Computed values

Task: estimate the vdW-DF-cx result for HfPd2Te4Se2 [P3m1].
Answer: D(E) averaged from about 0.2 eV below to about 0.2 eV above E_F 0.490 states/eV per atom

Q: What does PET-OMat-S (machine-learned potential) give for ordered ZrGe0.5Si0.5S [P-4m2] (biaxially strained by -1.6% in the (001) plane)?
A: The strain energy per atom is 7.328 meV/atom and the ⟨σ_∥⟩ (tension positive) is -4.304 GPa.